DFT results

triclinic Na<sub>4</sub>Fe<sub>3</sub>AlO<sub>8</sub> (P1), (010) facet by r²SCAN (remark: may be polar) => surface energy per unit area 1.1 J/m²
BaAu3Sb (Cmcm), (011) surface by r²SCAN => surface energy per unit area 0.5 J/m²
orthorhombic CaIrSn<sub>2</sub> (Cmcm), (112) facet by r²SCAN => surface energy per unit area 0.9 J/m²
cubic CrFe<sub>3</sub> (Pm-3m), (100) facet by r²SCAN => surface energy per unit area 2.4 J/m²
B2 TiOs (Pm-3m), (310) surface by r²SCAN => surface energy per unit area 3.5 J/m²
tetragonal Ti<sub>2</sub>NbSi (P4<sub>2</sub>/n), (111) facet by GGA-PBEsol => surface energy per unit area 2.4 J/m²
Gd2PtGe2 (C2/m), (20-1) surface by r²SCAN => surface energy per unit area 0.9 J/m²
orthorhombic Hf<sub>2</sub>NbAl (Cmcm), (221) facet by r²SCAN => surface energy per unit area 2.0 J/m²
tetragonal Cu<sub>2</sub>MgGeTe<sub>4</sub> (I-42m), (001) facet by r²SCAN (remark: may be polar) => surface energy per unit area 0.8 J/m²
AlAsSe3 (Cmc21), (010) surface by r²SCAN+rVV10 => surface energy per unit area 0.1 J/m²
Zr3TiN4 (R-3m), (01-18) surface by GGA-PBEsol => surface energy per unit area 1.5 J/m²
cubic CaPtGe (P2<sub>1</sub>3), (201) facet by r²SCAN => surface energy per unit area 1.0 J/m²
Ca2GeSiN4 (I-42m), (110) surface by r²SCAN (remark: may be polar) => surface energy per unit area 1.2 J/m²
Zr6ZnO (P-1), (1-11) surface by r²SCAN => surface energy per unit area 1.7 J/m²
orthorhombic Ti<sub>6</sub>Ge<sub>5</sub> (Ibam), (001) facet by r²SCAN => surface energy per unit area 1.7 J/m²
monoclinic Li<sub>2</sub>Sn(OH)<sub>6</sub> (P2<sub>1</sub>/c), (001) facet by r²SCAN => surface energy per unit area 0.5 J/m²